DFT results

scalar-relativistic CCSD(T) predicts that a pair of neutral Br and Au atoms in vacuum (energies in the center-of-mass system, collision at zero impact parameter, lowest state found) (remark: not checked against measurements; less sure, as one determinant describes the pair poorly) has a distance of closest approach r_0 at E = 1000 eV of 0.699 Å and a distance of closest approach r_0 at E = 3000 eV of 0.513 Å.
scalar-relativistic Hartree-Fock gives a pair of neutral Ti and Tl atoms in vacuum (energies in the center-of-mass system, collision at zero impact parameter, lowest state found) (remark: not checked against measurements; lacks spin-orbit coupling, which matters here) a distance of closest approach r_0 at E = 1 eV of 2.386 Å, a distance of closest approach r_0 at E = 3 eV of 2.118 Å, a distance of closest approach r_0 at E = 10 eV of 1.801 Å, a distance of closest approach r_0 at E = 30 eV of 1.488 Å and a distance of closest approach r_0 at E = 100 eV of 1.155 Å.
scalar-relativistic PBE0 predicts that a pair of neutral Nb and Hf atoms in vacuum (energies in the center-of-mass system, collision at zero impact parameter, lowest state found) (remark: not checked against measurements) has a distance of closest approach r_0 at E = 300 eV of 0.931 Å, a distance of closest approach r_0 at E = 1000 eV of 0.699 Å and a distance of closest approach r_0 at E = 3000 eV of 0.517 Å.
scalar-relativistic Hartree-Fock predicts that a pair of neutral N and P atoms in vacuum (energies in the center-of-mass system, collision at zero impact parameter, lowest state found) (remark: not checked against measurements) has a distance of closest approach r_0 at E = 1000 eV of 0.3123 Å and a distance of closest approach r_0 at E = 3000 eV of 0.1816 Å.
scalar-relativistic CCSD(T) gives a pair of neutral Mg and Ag atoms in vacuum (energies in the center-of-mass system, collision at zero impact parameter, lowest state found) (remark: not checked against measurements) a distance of closest approach r_0 at E = 1 eV of 1.947 Å, a distance of closest approach r_0 at E = 3 eV of 1.774 Å, a distance of closest approach r_0 at E = 10 eV of 1.516 Å, a distance of closest approach r_0 at E = 30 eV of 1.264 Å, a distance of closest approach r_0 at E = 100 eV of 0.998 Å and a distance of closest approach r_0 at E = 300 eV of 0.748 Å.
scalar-relativistic Hartree-Fock predicts that an isolated pair of neutral Re and Au atoms (lowest electronic state found, head-on collision, by centre-of-mass energy) (remark: not checked against measurements; lacks spin-orbit coupling, which matters here) has a distance of closest approach r_0 at E = 1 eV of 2.187 Å, a distance of closest approach r_0 at E = 3 eV of 2.045 Å, a distance of closest approach r_0 at E = 10 eV of 1.816 Å, a distance of closest approach r_0 at E = 30 eV of 1.555 Å, a distance of closest approach r_0 at E = 100 eV of 1.256 Å and a distance of closest approach r_0 at E = 300 eV of 1.015 Å.
scalar-relativistic r²SCAN predicts that a pair of neutral Be and Sn atoms in vacuum (energies in the center-of-mass system, collision at zero impact parameter, lowest state found) (remark: not checked against measurements) has a distance of closest approach r_0 at E = 1 eV of 1.755 Å, a distance of closest approach r_0 at E = 3 eV of 1.627 Å, a distance of closest approach r_0 at E = 10 eV of 1.379 Å, a distance of closest approach r_0 at E = 30 eV of 1.089 Å, a distance of closest approach r_0 at E = 100 eV of 0.803 Å and a distance of closest approach r_0 at E = 300 eV of 0.582 Å.
scalar-relativistic Hartree-Fock gives an isolated pair of neutral C and Ar atoms (lowest electronic state found, head-on collision, by centre-of-mass energy) (remark: not checked against measurements) a distance of closest approach r_0 at E = 1000 eV of 0.3141 Å and a distance of closest approach r_0 at E = 3000 eV of 0.1841 Å.
scalar-relativistic ωB97M-V predicts that a pair of neutral N and Xe atoms in vacuum (energies in the center-of-mass system, collision at zero impact parameter, lowest state found) (remark: not checked against measurements) has a distance of closest approach r_0 at E = 1 eV of 2.341 Å, a distance of closest approach r_0 at E = 3 eV of 1.763 Å, a distance of closest approach r_0 at E = 10 eV of 1.433 Å, a distance of closest approach r_0 at E = 30 eV of 1.195 Å, a distance of closest approach r_0 at E = 100 eV of 0.934 Å and a distance of closest approach r_0 at E = 300 eV of 0.682 Å.
scalar-relativistic Hartree-Fock gives a pair of neutral Cs and Pb atoms in vacuum (energies in the center-of-mass system, collision at zero impact parameter, lowest state found) (remark: not checked against measurements; lacks spin-orbit coupling, which matters here) a distance of closest approach r_0 at E = 1 eV of 2.719 Å, a distance of closest approach r_0 at E = 3 eV of 2.475 Å, a distance of closest approach r_0 at E = 10 eV of 2.073 Å, a distance of closest approach r_0 at E = 30 eV of 1.717 Å and a distance of closest approach r_0 at E = 100 eV of 1.355 Å.
scalar-relativistic CCSD(T) gives an isolated pair of neutral Y and Sb atoms (lowest electronic state found, head-on collision, by centre-of-mass energy) (remark: not checked against measurements; less sure, as one determinant describes the pair poorly) a distance of closest approach r_0 at E = 30 eV of 1.551 Å.
scalar-relativistic r²SCAN gives an isolated pair of neutral As and Lu atoms (lowest electronic state found, head-on collision, by centre-of-mass energy) (remark: not checked against measurements) a distance of closest approach r_0 at E = 1000 eV of 0.664 Å and a distance of closest approach r_0 at E = 3000 eV of 0.4879 Å.
scalar-relativistic LDA gives a pair of neutral Al and In atoms in vacuum (energies in the center-of-mass system, collision at zero impact parameter, lowest state found) (remark: not checked against measurements) a distance of closest approach r_0 at E = 1000 eV of 0.530 Å and a distance of closest approach r_0 at E = 3000 eV of 0.3594 Å.
scalar-relativistic MP2 predicts that a pair of neutral Ar and Ag atoms in vacuum (energies in the center-of-mass system, collision at zero impact parameter, lowest state found) (remark: not checked against measurements) has a distance of closest approach r_0 at E = 1000 eV of 0.578 Å and a distance of closest approach r_0 at E = 3000 eV of 0.3925 Å.
scalar-relativistic LDA predicts that a pair of neutral He and Br atoms in vacuum (energies in the center-of-mass system, collision at zero impact parameter, lowest state found) (remark: not checked against measurements) has a distance of closest approach r_0 at E = 1 eV of 1.710 Å, a distance of closest approach r_0 at E = 3 eV of 1.443 Å, a distance of closest approach r_0 at E = 10 eV of 1.127 Å, a distance of closest approach r_0 at E = 30 eV of 0.850 Å, a distance of closest approach r_0 at E = 100 eV of 0.605 Å and a distance of closest approach r_0 at E = 300 eV of 0.4047 Å.
scalar-relativistic MP2 predicts that an isolated pair of neutral Al and Ru atoms (lowest electronic state found, head-on collision, by centre-of-mass energy) (remark: not checked against measurements) has a distance of closest approach r_0 at E = 3000 eV of 0.345 Å.